reactant complex of the gas-phase oxidative addition Ir(hfac)(CO) + HCl → IrH(hfac)Cl(CO), singlet; hfac: hexafluoroacetylacetonate
functional: PW6B95-D3(BJ)//ωB97X-D3(BJ)
remark: not checked against measurements
enthalpy at 298 K relative to the separated reactants: -108.8 kJ/mol

a-InGaZnO (In:Ga:Zn = 3:1:1), O atom (bonded to 3 In; to 4 In without the defect; 3.25 Å from the defect) at an O vacancy holding two H (charge +2; as one H on metal and a hydroxyl; the missing O was bonded to 4 In; nearest metals In at 2.1 Å, In at 2.5 Å, In at 2.6 Å, In at 3.1 Å and In at 3.7 Å)
functional: HSE06 on r2SCAN geometries
remark: such values missed their lab check; a learned potential made the glass
quadrupole coupling C_Q of ¹⁷O: -4.00 MHz